Sc₆Sn₂BiTe₃ (C2/m) / r2SCAN+rVV10 / shortest Sc–Sn distance: 2.86 Å / shortest Sc–Bi distance: 2.94 Å / shortest Sc–Te distance: 2.96 Å
ZrV₆Sn₄ (R-3m) / r2SCAN / V–V nearest-neighbor distance: 2.52 Å / shortest V–Sn distance: 2.74 Å / shortest Zr–Sn distance: 2.84 Å
LaAt₄ (P-1) / r2SCAN+rVV10 / At–At nearest-neighbor distance: 3.05 Å / shortest La–At distance: 3.23 Å
Ba₃Ta₂Se₈ (P2) / r2SCAN+rVV10 / shortest Ta–Se distance: 2.38 Å / shortest Ba–Se distance: 3.24 Å
K3In3RhO8 (R-3m) / r2SCAN / shortest Rh–O distance: 2.04 Å / shortest In–O distance: 2.18 Å / shortest K–O distance: 2.71 Å
cubic perovskite RbZnF₃ / r2SCAN / shortest Zn–F distance: 2.05 Å / shortest Rb–F distance: 2.90 Å
NiPdCuGa (F-43m) / r2SCAN / shortest Ni–Cu distance: 2.54 Å / shortest Ni–Ga distance: 2.54 Å / shortest Pd–Cu distance: 2.54 Å
Zr₂AgAu₂ (P4/mbm) / r2SCAN / shortest Zr–Au distance: 2.75 Å / shortest Ag–Au distance: 2.95 Å
MnAuZn₂ (I-4m2) / r2SCAN / shortest Au–Zn distance: 2.73 Å / shortest Mn–Au distance: 2.73 Å / shortest Mn–Zn distance: 2.73 Å
TiMoSi (Pnma) / r2SCAN / shortest Mo–Si distance: 2.47 Å / shortest Ti–Si distance: 2.61 Å
Y4Co4In (C2/m) / r2SCAN / Co–Co nearest-neighbor distance: 2.21 Å / shortest Co–In distance: 2.72 Å / shortest Y–Co distance: 2.91 Å
C7H5N3S2 (P21/c) / r2SCAN+rVV10 / shortest H–N distance: 1.07 Å / shortest C–H distance: 1.08 Å / shortest C–N distance: 1.30 Å / C–C nearest-neighbor distance: 1.38 Å / shortest C–S distance: 1.66 Å